DFT results

Crystal & Space group & Functional & Average Bi-site bond length (5 nearest neighbors) [Å] \\
\hline
BiS2 & C2/m & HSE06+D3 & 2.761 \\